Simulation summary

We ran DFT (PBE) on a (010) film of Pt2GeSi (about 12 Å thick (on the ordered crystal's own axes), with Pd for the outermost Ge) and found that its mean distance to the nearest neighbour is 2.392 Å, its height between the outermost atoms is 10.68 Å and its distance from a replaced site to the nearest atom of the rest of the film is 2.438 Å. When the (101) surface of Re2B (space group I4/mcm) (7.0 Å film) is calculated with DFT-LDA, the surface energy is 3.75 J/m2. We ran DFT (PBEsol) on the (10-10) surface of 1T-LiTiS2 (space group P-3m1) (11.7 Å film) and found that its surface energy is 0.68 J/m2. When Nb-site W in NbSi4Ti (space group F222) (1 in 6) is calculated with vdW-DF-C09 (remark: doubtful: it includes the strain energy of another functional's geometry), the substitution energy is 0.84 eV.